{"compound": "a-In–Ga–Zn–O with cation ratio In:Ga:Zn = 1:1:2", "system": "O atom (of a hydroxyl; neighbours Ga at 2.04 Å (which has 5 O), Zn at 2.12 Å (4 O), Zn at 2.16 Å (4 O); H at 0.969 Å; 0.97 Å from the defect) at interstitial H (charge -1; as a hydroxyl; nearest metals Ga at 2.3 Å, Zn at 2.4 Å, Zn at 2.5 Å, Zn at 2.5 Å and In at 3.1 Å)", "method": "LAK ΔSCF on r2SCAN geometries", "remark": "a learned potential made the glass; it may ionize in a larger cell; metals trap two of the electrons, and in HSE06 such forms are almost never as stable as charge +1; without the cell's charged background, about 0.2 eV higher per unit of positive charge", "O 1s XPS binding energy shift vs. the mean over O atoms in the defect-free film [eV]": 2.00}